First-principles data

the (100) Y3ZnN surface (Cmcm) (7.0 Å thick) was studied in LDA, where its electron work function equals 1.98 eV. Within GGA-PBEsol, the (001) ZrTiSn surface (P4/nmm) (7.7 Å thick) is found to have an electron work function of 3.72 eV. The point defect Hf_Nb in a sheet of triniobium octabromide (1 in every 9 substituted) was studied in r2SCAN+SOC (remark: doubtful), where its electron work function equals 4.50 eV. Within r²SCAN, a (110) film of CoPt5 (roughly 8 Å in thickness, a {100} face of the cubic parent, outermost cobalt substituted with iridium) (remark: doubtful) is found to have an electron work function of 5.62 eV. the (0001) Co2Si3 surface (P-3m1) (18.5 Å thick) was studied in LDA, where its electron work function equals 4.81 eV. the (11-20) VHf2TaC4 surface (R-3m) (4.7 Å thick) was studied in r²SCAN, where its electron work function equals 3.89 eV. the (010) Cu6Zn5Al surface (Cmmm) (12.6 Å thick) was studied in r2SCAN+rVV10, where its electron work function equals 4.89 eV. The (11-20) surface of SrCoNi2 (R-3m) (4.0 Å film) was studied in r²SCAN, where its electron work function equals 3.60 eV. Within r²SCAN, the (111) Pd6Zn2B surface (Fm-3m) (4.6 Å thick) is found to have an electron work function of 4.98 eV. The (11-20) surface of Y3Sb2Te (P-3m1) (8.6 Å film) was studied in HSE06, where its electron work function equals 3.41 eV. The (110) surface of Ti3AuAl2 (P4/mmm) (8.0 Å film) was studied in GGA-PBEsol, where its electron work function equals 4.16 eV. Within HSE12, the (010) surface of Au8Ag3Al2 (Cmmm) (14.9 Å film) (remark: doubtful) is found to have an electron work function of 4.28 eV. Within r²SCAN, the (110) GdHg surface (Pm-3m) (15.7 Å thick) is found to have an electron work function of 3.44 eV. Within rev-vdW-DF2, the (101) ThCr2Si2-type BaRu2As2 surface (I4/mmm) (7.8 Å thick) is found to have an electron work function of 4.26 eV. Within SOGGA, the (010) PtNiCu6 surface (C2/m) (9.1 Å thick) is found to have an electron work function of 4.91 eV. Within r²SCAN, a (100) film of Zr2Ge (ca. 10 Å thick) is found to have an electron work function of 3.67 eV. Within BLYP, the (11-20) Ru2CoNi2Al3 surface (R3m) (6.1 Å thick) is found to have an electron work function of 4.21 eV. Within r²SCAN, the (010) surface of NiGeP3 (Cc) (5.3 Å film) is found to have an electron work function of 4.63 eV. A sheet of Hf3ZrTiSe9Cl (intermediate defect pair) was studied in TM, where its electron work function equals 4.91 eV. the (100) Sc6BiSe3 surface (P21/m) (10.0 Å thick) was studied in HSE12s, where its electron work function equals 3.06 eV. the (0001) TiAu3Zn3 surface (R-3) (12.0 Å thick) was studied in GGA-PBEsol, where its electron work function equals 4.06 eV. the (100) MgAg3ZnGa surface (P21/m) (22.2 Å thick) was studied in GGA-PBEsol, where its electron work function equals 4.16 eV. The (11-20) surface of MgScS2 (R-3m) (7.2 Å film) was studied in WC, where its electron work function equals 2.85 eV. The (110) surface of La3Pt3P2 (Cmcm) (7.8 Å film) was studied in r²SCAN, where its electron work function equals 3.67 eV.